- reaction AlH(CH3)2(g) + SiHCl3(g) → Al(SiCl3)(CH3)2(g) + H2(g): ωB97X-D3(BJ) Al–Si internuclear separation for the new bond in the first-listed product 2.44 Å, Mayer bond order between the newly bonded Al and Si atoms in the first product 0.79, net atomic charge of Al in the first product by Hirshfeld partitioning 0.52 e, internuclear distance R(H–H) of the bond created in the second product 0.76 Å, Mayer BO (new H-H bond, product 2) 1.00
- gaseous Al(SiH3)2⁻, singlet, anion of: bis(silyl)aluminium: ωB97X-D3(BJ) r(Al-Si) (center to ligand) 2.526 Å, Si–Al–Si angle 83 degrees
- gaseous Al(SiH3)3, name: tris(silyl)aluminium: ωB97X-D3(BJ) r(Al-Si) (center to ligand) 2.441 Å, smallest angle subtended at aluminum by two bonded silicon atoms 119 degrees, widest angle at aluminum between two Al–Si bonds 122 degrees